Computed values

## Na2RaSnSe4 [I-42m]
r2SCAN results
hole mass (harmonic mean over directions): 1.113 m_e
highest zone-centre vibration of the computed cell: 233.2 cm⁻¹

## Sc2GaAlN4 [P3m1]
LDA+SOC results
hole mass (harmonic mean over directions): 3.167 m_e
shear modulus (Hill average): 64.56 GPa
Young's modulus (Hill average): 172.3 GPa
elastic constant C11: 280.4 GPa
elastic constant C12: 125.7 GPa

## BaSrSn2Se4 [P2/m]
r2SCAN results
remark: doubtful
hole mass (harmonic mean over directions): 0.335 m_e

## BeZn2CdTe4 [P-42m]
PBEsol results
hole mass (harmonic mean over directions): 0.222 m_e
shear modulus (Hill average): 23.03 GPa
Young's modulus (Hill average): 59.88 GPa
elastic constant C11: 71.15 GPa
elastic constant C12: 40.03 GPa

## Zn3Se2Te [Imm2]
PBEsol results
hole mass (harmonic mean over directions): 0.204 m_e
shear modulus (Hill average): 27.05 GPa
Young's modulus (Hill average): 70.45 GPa
Poisson's ratio (Hill average): 0.302
longitudinal speed of sound in a polycrystal: 4.154 km/s

## BaSrScSbO6 [F-43m]
r2SCAN results
remark: doubtful
hole mass (harmonic mean over directions): 1.193 m_e

## Sn4GeTe5 [I4]
SOGGA11 results
hole mass (harmonic mean over directions): 0.081 m_e

## SrSiNb2O8 [C2/m]
LDA results
hole mass (harmonic mean over directions): 1.558 m_e